DFT results

(10-10) hexagonal WN surface (P63mc, #186), 10.0 Å thick film
functional: r²SCAN
remark: doubtful: the cells may differ in a second way, such as a distortion that only some of them made, so their differences needn't come from the stated change
average nearest-neighbor distance ⟨dNN⟩: 1.988 Å
slab thickness between the outermost nuclei: 8.731 Å
minimum interatomic distance: 1.953 Å

ThPd2Si2, slab cut parallel to the (100) plane, t ≈ 10 Å, outermost Pd atoms replaced with Ni
functional: GGA-PBEsol
average nearest-neighbor distance ⟨dNN⟩: 2.475 Å
separation of the outermost nuclei along the surface normal: 8.392 Å
substituent–host NN distance in the slab: 2.268 Å

(11-20) rhombohedral CuZn surface (R-3m, #166), 6.6 Å thick film
functional: GGA-PBEsol
average nearest-neighbor distance ⟨dNN⟩: 2.500 Å
slab thickness between the outermost nuclei: 5.314 Å
minimum interatomic distance: 2.445 Å

(11-20) trigonal ordered Hg0.5Zn0.5S surface (P3m1, #156), 4.0 Å thick film
functional: GGA-PBE
average nearest-neighbor distance ⟨dNN⟩: 2.326 Å
slab thickness between the outermost nuclei: 2.567 Å
minimum interatomic distance: 2.273 Å

(11-20) rhombohedral PtCoO2 surface (R-3m, #166), 5.7 Å thick film
functional: GGA-PBE
average nearest-neighbor distance ⟨dNN⟩: 1.897 Å
slab thickness between the outermost nuclei: 4.257 Å
minimum interatomic distance: 1.860 Å

(110) tetragonal CrTaO4 surface (I41md, #109), 4.7 Å thick film
functional: GGA-PBEsol
average nearest-neighbor distance ⟨dNN⟩: 1.869 Å
slab thickness between the outermost nuclei: 4.265 Å
minimum interatomic distance: 1.857 Å

(10-10) trigonal InSc2N3 surface (P-3m1, #164), 11.2 Å thick film
functional: GGA-PBE
average nearest-neighbor distance ⟨dNN⟩: 2.136 Å
slab thickness between the outermost nuclei: 10.16 Å
minimum interatomic distance: 1.999 Å

BaFe2S3 (Cmcm), (110) surface, 13.6 Å film
functional: GGA-PBE
remark: doubtful
average nearest-neighbor distance ⟨dNN⟩: 2.339 Å
slab thickness between the outermost nuclei: 12.31 Å
minimum interatomic distance: 2.154 Å